Computed values

## Ta4Ru5Al (No. 123)
r²SCAN results
average Bader volume of Ta: 13.2 Å3
average Bader volume of Ru: 18.8 Å3
average Bader volume of Al: 5.8 Å3

## Zr4CuAs (No. 124)
r²SCAN results
average Bader volume of Zr: 18.9 Å3
average Bader volume of Cu: 19.7 Å3
average Bader volume of As: 21.9 Å3

## LuBiO3 (No. 62)
r²SCAN results
average Bader volume of Lu: 11.8 Å3
average Bader volume of Bi: 18.2 Å3
average Bader volume of O: 14.0 Å3

## Sc4RhGa3 (No. 123)
r²SCAN results
average Bader volume of Sc: 11.6 Å3
average Bader volume of Rh: 24.7 Å3
average Bader volume of Ga: 24.6 Å3

## Zr2BCl2 (No. 166)
r2SCAN+rVV10 results
average Bader volume of Zr: 13.2 Å3
average Bader volume of B: 17.1 Å3
average Bader volume of Cl: 26.2 Å3

## Y2OTe2 (No. 72)
r2SCAN+rVV10 results
average Bader volume of Y: 15.2 Å3
average Bader volume of O: 14.0 Å3
average Bader volume of Te: 39.8 Å3

## Sn2VBr6 (P21/c)
r2SCAN+U+rVV10 results
average Bader volume of Sn: 24.8 Å3
average Bader volume of V: 12.1 Å3
average Bader volume of Br: 34.6 Å3

## Tb4Fe3B6 (No. 12)
r²SCAN results
average Bader volume of Tb: 18.4 Å3
average Bader volume of Fe: 18.5 Å3
average Bader volume of B: 8.6 Å3